With r2SCAN+D4, we obtain for orthorhombic MgZn3O4 [#26] an effective mass of electrons of 0.25 m₀.

Calculations on orthorhombic LiO2I [#63] with rev-vdW-DF2 yield an effective mass of electrons of 0.41 m₀.

Calculations on cubic RbKZnTe [#216] (keeping the RbKHgTe lattice) with DFT (PBEsol) yield an effective mass of electrons of 0.38 m₀.

Calculations on LT-TiPtGe (-0.75% [110] uniaxial strain) with hybrid DFT (HSE06) (remark: doubtful: the result may have an error that comes from the set-up or the analysis) yield an effective mass of electrons of 0.81 m₀.

With DFT (r2SCAN), we obtain for 2H-YCuO2 [#194] (-3% (0001) biaxial strain) an effective mass of electrons of 0.70 m₀.

With DFT (PBEsol), we obtain for orthorhombic K2PdSe2 [#36] (keeping the K2PdS2 lattice) an effective mass of electrons of 0.62 m₀.

Calculations on tetragonal Rb2NiH4 [#139] with mTASK (remark: doubtful) yield an effective mass of electrons of 1.92 m₀.

Calculations on Li2CdSiTe4 [I-42m] with PBEsol+D3(BJ) (remark: doubtful) yield an effective mass of electrons of 0.15 m₀.

With hybrid DFT (HSE06), we obtain for cubic Rb2CdZnF6 [#225] an effective mass of electrons of 0.45 m₀.

With MGGAC, we obtain for triclinic Sr2Te3 [#2] (keeping the Sr2Se3 lattice) an effective mass of electrons of 0.15 m₀.

With DFT (r2SCAN), we obtain for SrCa3Po4 [Pm-3m] (+0.5% biaxial strain in the (110) plane) an effective mass of electrons of 0.36 m₀.

With DFT (PBEsol), we obtain for monoclinic KLa2NbO6 [#12] an effective mass of electrons of 2.40 m₀.